Simulation summary

With PET-OMAD-S (machine-learned potential), we obtain for C15 LaIr₂ (remark: without LO-TO splitting) a highest optical phonon frequency at Γ of 183 cm^-1.

Calculations on tetragonal WCu (P4/mmm) with PET-OMAD-S (machine-learned potential) (remark: without LO-TO splitting) yield a highest optical phonon frequency at Γ of 233 cm^-1.

Calculations on tetragonal Pb₃Hf₂SnO₉ (P4/mmm) with SevenNet-l3i5 (machine-learned potential) (remark: without LO-TO splitting) yield a highest optical phonon frequency at Γ of 718 cm^-1.

Calculations on BaZrTe3 (P63/mmc) with MACE-MPA-0 (machine-learned potential) (remark: without LO-TO splitting) yield a highest optical phonon frequency at Γ of 184 cm^-1.

With PBE, we obtain for B2 LiAg (remark: without LO-TO splitting) a highest optical phonon frequency at Γ of 314 cm^-1.

With r2SCAN, we obtain for cubic TiNbRu₂ (Fm3̄m) (remark: without LO-TO splitting) a highest optical phonon frequency at Γ of 217 cm^-1.

With PET-OMAD-S (machine-learned potential), we obtain for tetragonal AgAl₃ (P4/mmm) ((001) in-plane biaxial strain of -3%, no out-of-plane cell relaxation) (remark: without LO-TO splitting) a highest optical phonon frequency at Γ of 331 cm^-1.

With MACE-MPA-0 (machine-learned potential), we obtain for MgCdSe2 (R3m) (remark: without LO-TO splitting) a highest optical phonon frequency at Γ of 266 cm^-1.